Simulation summary

Task: estimate the DFT (LDA) result for ordered Hf₀.₅Zr₀.₅O₂ in P-4m2.
Answer: computed band gap 4.2 eV

Q: What does HSE06@PBE give for zinc silicon nitride (ZnSiN₂) in R3m (under biaxial strain of -2% in the (0001) plane)?
A: The computed band gap is 2.2 eV.

Q: What does PBE0@PBE give for Sr₂ZrGeO₆ in Amm2?
A: The computed band gap is 4.8 eV.

Experiment gives NaCl (Fm-3m) a band gap of 8.5 eV (NaCl type).
Task: estimate the HSE06@PBE result for rock-salt sodium chloride.
Answer: computed band gap 6.5 eV

Q: What does DFT-PBEsol give for SrBiSbO₆ in P312?
A: The computed band gap is 1.7 eV.

Q: What does DFT-r2SCAN give for In₂GaSe₃ in Immm?
A: The computed band gap is 0.0 eV.

Experiment gives WO3 (monoclinic) a band gap of 2.6 eV (approximate value).
Q: What does PW91 give for alpha-tungsten trioxide in P4/nmm?
A: The computed band gap is 0.4 eV.

When unstrained TiO2 (rutile, P42/mnm) is measured, the band gap is 3.05 eV (crystalline).
Q: What does DFT-HSE06 give for titanium dioxide (TiO₂) in P4₂/mnm (at the lattice parameters of SnO₂)?
A: The computed band gap is 2.9 eV.